Calculated properties

Q: What does DFT-PBEsol give for Ti2GeN (R-3m)?
A: The average vF is 4.107 10⁵ m/s, the G_Hill is 54.20 GPa, the Hill-averaged Young's modulus is 147.3 GPa, the c11 is 251.5 GPa, the c12 is 138.7 GPa and the c13 is 121.4 GPa.